DFT results

Compound  Space group  System  Method  Remark  Result
KAsSe3  #71  -  r²SCAN  -  crystal density 3.686 g/cm3; mean NN distance 2.553 Å; lattice parameter a 7.378 Å; b-axis lattice constant 8.640 Å; cell parameter along the c axis 9.919 Å; mean first-shell distance at the Se site 2.337 Å
RbCrSe2  #166  using the CsCrSe2 cell parameters  WC  -  maximum local spin moment 2.845 μB; magnetocrystalline anisotropy energy (positive for an easy axis) 0.010 meV/atom; K_u 0.061 MJ/m³; m_L (most magnetic element) -0.004 μB
cinnabar-type HgSe  -  -  rev-vdW-DF2  -  lowest optical-branch frequency at the BZ center (negative for an imaginary mode) 28.83 cm^-1
LiNbO3-type MgTiO3  -  under biaxial strain of +2% in the (0001) plane  r²SCAN  doubtful  m_e* 2.00 m₀
scheelite CaWO4  -  under biaxial strain of +1% in the (100) plane  r²SCAN  doubtful  m_h* (harmonic average over directions) 2.150 m₀
C10H10Cl2HgN6O2  #2  -  r2SCAN+D3(BJ)-ATM  doubtful  m_h* (harmonic average over directions) 2.079 m₀
Bi4Se3  R-3m  -  LDA (VWN)  -  calculated E_g 0.00 eV
Cd2SnSe3S  #8  Cm-type order, 50% pairs of dissimilar atoms  GGA-PBEsol  -  energy relative to the ordered P1 structure 49.03 meV/atom